DFT (PBE) predicts that the point defect Bi$_{Pb}$ in Li$_3$Pb intermetallic (Fm-3m, No. 225) (1 in 8) has an electronic density of states near the Fermi level (within about 0.4 eV) of 0.315 states/eV per atom. DFT (PBEsol) predicts that the (11-20) face of PbCdTe$_2$ (lead cadmium telluride) (R-3m, No. 166) (4.4 Å film) has a CBM depth below vacuum of 3.93 eV. optB86b-vdW gives the point defect Co$_{Si}$ (site 8 of 9) in GeSi$_9$ (Cm, No. 8) (1 in 27) a computed energy of the lowest unoccupied state relative to the highest occupied state of 0.000 eV. DFT (PBEsol) gives SnSi3C4 (P3m1) (under -1.5% of biaxial strain in the (0001) plane (on the ordered crystal's own axes)) an a-axis lattice constant of 3.147 Å and a lattice constant c of 10.59 Å. r2SCAN meta-GGA gives a neutral N vacancy (site 1 of 3) in HfZrTiN3 (Imm2) (30-atom cell, from the pure elements) an energy of formation of 3.36 eV. DFT (PBEsol) gives the (001) face of TlCl (thallium chloride) (Fm-3m, No. 225) (6.5 Å film) (remark: doubtful: it includes the strain energy of another functional's geometry) a γ$_{surf}$ of 0.06 J/m². DFT-LDA predicts that a two-dimensional crystal of Sn$_3$GeSe$_8$ (P-3m1, No. 164) (2 layers) has an ionization potential (IP) of 6.11 eV. r2SCAN meta-GGA gives the Na$_3$Cl$_2$Br(110) surface (I4/mmm, No. 139) (11.4 Å film) an ionization potential (IP) of 6.84 eV. r2SCAN meta-GGA gives the point defect Sb$_{As}$ (site 3 of 8) in As$_4$P (Cm, No. 8) (1 in 24) (remark: doubtful: it includes the strain energy of another functional's geometry) a substitution energy E$_{sub}$ of 0.20 eV. PET-OMat-S (machine-learned potential) gives a two-dimensional crystal of ZrSSe (P3m1, No. 156) (1 layer) (remark: doubtful: it includes the strain energy of another functional's geometry) a formation energy from the elements of -1.46 eV per atom. PET-MAD-S 1.6 (machine-learned potential) gives SnGe$_3$F$_8$ (C2, No. 5) a K$_0$ of 14 GPa. PBE+rVV10L predicts that a (001)-oriented film of W (about 8 Å thick) has an electronic density of states near the Fermi level (within about 0.2 eV) of 0.816 states/eV per atom. r2SCAN meta-GGA predicts that the (100) face of ZrTiCoSi$_2$ (zirconium titanium cobalt silicide) (I-4m2, No. 119) (5.6 Å film) (remark: doubtful) has a vacuum work function of 4.05 eV. DFT (PBE) gives a (001)-oriented film of ZrC (zirconium carbide) (about 9 Å thick, with Ti for the outermost Zr) an average nearest-neighbour interatomic distance of 2.173 Å, a vertical distance between the top and bottom atoms of 6.847 Å and a nearest-neighbour separation between a substitutional atom and the host film of 2.085 Å. RPBE gives the (100) surface of YSc2InN4 (I-4m2) (9.3 Å film) (remark: doubtful: it includes the strain energy of another functional's geometry) a γ$_{surf}$ of 0.76 J/m². DFT (PBEsol) predicts that the alpha-Cr(001) surface (4.2 Å film) (remark: doubtful) has a net spin moment of 1.18 μB/atom. HSEsol predicts that Al$_8$P$_3$As$_5$ (Cm, No. 8) has a computed largest E$_g$ near the Fermi energy of 2.035 eV and a computed energy of the lowest unoccupied state relative to the highest occupied state of 2.035 eV. DFT (PBE) predicts that CoAgAl intermetallic (P3m1, No. 156) has a minimum optical phonon frequency ω$_{min}$ at the Γ point (imaginary modes negative) of 75.56 cm⁻¹. DFT (PBEsol) predicts that a neutral Ir-on-Zn antisite in CaHfIrZn (F-43m) (32-atom cell, from the pure elements) has an energy of formation of -1.05 eV. DFT-LDA gives Ta$_4$Fe$_4$BiSb$_3$ (tantalum iron bismuth antimonide) (P-43m, No. 215) (remark: doubtful: it includes the strain energy of another functional's geometry) a formation energy from the elements of -0.32 eV per atom. DFT (PBEsol) gives the neutral point defect Se$_{Pb}$ (next to 6 Se) in Pb$_3$CdSe$_2$Te$_2$ (R-3m, No. 166) (32-atom cell) an average nearest-neighbor outward relaxation at the defect site of -0.144 Å and a maximum atomic displacement in the host lattice of 0.383 Å. SCAN predicts that YAl3P4 (Cm) has an orientationally averaged effective hole mass (harmonic average) of 1.077 m_0. revPBE+D3(BJ) gives rock-salt LaAs (Fm-3m) an electronic density of states near the Fermi level (within about 0.4 eV) of 0.158 states/eV per atom. PBE+D3 gives a sheet of Ga6Te5S (remark: doubtful: it includes the strain energy of another functional's geometry) an enthalpy of mixing from the two-dimensional end members GaS and GaTe of the same structure type of 14.93 meV/atom. revPBE+D3(BJ) predicts that a two-dimensional crystal of Janus SnSSe (P3m1, No. 156) (2 layers) (remark: doubtful) has a CBM depth below vacuum of 4.90 eV. DFT-LDA gives the point defect F$_{O}$ (next to 4 Ge) in SnGeO$_2$ (P4/nmm, No. 129) (1 in 16) (remark: doubtful: it includes the strain energy of another functional's geometry) a substitution energy E$_{sub}$ of 0.54 eV. DFT (PBE) gives the SiGe(010) surface (Cm, No. 8) (7.9 Å film, hydrogen-capped) an ionization potential (IP) of 4.63 eV. DFT (PBEsol) gives the point defect Cr$_{Pt}$ in PtSSe (P3m1, No. 156) (1 in 9) an electronic density of states near the Fermi level (within about 0.4 eV) of 0.192 states/eV per atom, a degree of spin polarisation around E$_F$ of 11.52 %, a net spin magnetic moment per cell of 2.788 μ_B and a largest local magnetic moment (spin contribution) of 3.109 μ_B. r2SCAN meta-GGA predicts that Hf$_2$Zr$_4$CN$_5$ (C2/m, No. 12) (remark: doubtful) has a formation energy from the elements of -1.88 eV per atom. DFT (PBE) gives TiHfNbC3 (P3m1) an a-axis lattice constant of 3.180 Å and a lattice constant c of 7.764 Å. DFT (PBE) predicts that the zircon-type ScPO$_4$(110) surface (7.0 Å film) has a CBM depth below vacuum of 3.60 eV. GFN1-xTB (tight binding) gives HfZrMo$_2$S$_8$ (hafnium zirconium molybdenum sulfide) (Pm, No. 6) (remark: doubtful: it relaxed to a cell whose proportions differ from the given one's by over 8%) a VRH shear modulus G of 19.72 GPa, a Young's modulus (Voigt–Reuss–Hill average) of 52.38 GPa, an ω$_{max}$(Γ) of the simulation cell of 364.2 cm⁻¹ and a Poisson's ratio (Hill) of 0.328.